Computed values

compound & symmetry & system & method & remark & result \\
\hline
A15 Mo$_3$Ge & - & Zn atom occupying a Mo lattice site, 1 of 24 replaced & LAK & - & density of states within about 0.4 eV of the Fermi level 0.478 states/eV per atom \\
orthorhombic Ca$_3$HfTi$_2$Ir$_3$Ga$_3$ & Imm2, #44 & - & PET-OMat-S+D3(BJ) (machine-learned potential) & - & volume 16.6 Å³ per atom \\
orthorhombic Ta$_5$Rh & Cmmm, #65 & (010) surface plane, film thickness 20.3 Å & HSE06 & doubtful: it includes the strain energy of another functional's geometry & surface energy 3.06 J/m² \\
hexagonal Mg$_4$Pt$_2$GaSi & P$\bar{6}$m2, #187 & (11$\bar{2}$0) surface plane, film thickness 4.3 Å & r2SCAN & - & work function 3.93 eV \\
Ir2Ni4GaSi & P-4m2 & Sb substituting for Si, 1 in 4 & PBEsol+DMFT & - & largest lasting moment of a d shell in the paramagnet 0.271 μB; largest instantaneous moment of a d shell 1.049 μB \\
monoclinic Rb$_2$Te$_5$ & C2/m, #12 & (110) surface plane, film thickness 6.7 Å & r2SCAN & - & surface energy 0.14 J/m² \\
monoclinic RbAgGaF$_6$ & C2, #5 & (100) surface plane, film thickness 8.6 Å & PBEsol & - & mean distance to the nearest neighbour 1.986 Å; distance between the film's outermost nuclei 7.614 Å; shortest distance between two atoms 1.786 Å \\
CdCr2S4 & I41/amd & Sb substituting for Cd, 1 in 4 & LDA & doubtful: it includes the strain energy of another functional's geometry & substitution energy 2.29 eV \\
tetragonal ordered In$_{2.5}$Ga$_{0.5}$S$_4$ & I$\bar{4}$, #82 & neutral S vacancy (next to 4 In), periodic cell with 28 atoms & HSE06 & - & density of states within about 0.4 eV of the Fermi level 0.139 states/eV per atom \\
tetragonal Hg$_2$ZnSTe$_2$ & I$\bar{4}$m2, #119 & (100) surface plane, film thickness 10.9 Å & HSEsol & - & calculated band gap 1.20 eV \\
PtNi2Cu3 & R-3m & (0001) surface, 12.5 Å film & MACE-MPA-0 (machine-learned potential) & - & surface energy 1.19 J/m² \\
CsCl-type ScCo & - & (110) surface plane, film thickness 6.5 Å & r2SCAN+rVV10 & - & largest spin moment on one atom 1.413 μB \\